Calculated properties

Calculations on the reaction HfCl4 → HfCl3* + Cl* at a full inhibitor layer of benzoic acid (bound by PhCOOH + OH* → C7H5O2* + H2O; 5.0 per nm²) on amorphous HfO2 with 6.7 OH per nm² (1.19 nm² cell, gas at 10 Pa) with transition-state theory on rev-vdW-DF2//r2SCAN+rVV10 (remark: not checked against measurements; a higher saddle may lie on the way; one patch of a glass that a learned potential made; the product can fall back, so it assumes a further step that takes 1 s; with estimated vibrations) yield a common logarithm of the net per-site reaction rate in s⁻¹ at 150 °C, competition from other reactions ignored of -43.4, a common logarithm of the net per-site reaction rate in s⁻¹ at 250 °C, competition from other reactions ignored of -37.7 and a common logarithm of the net per-site reaction rate in s⁻¹ at 350 °C, competition from other reactions ignored of -33.8.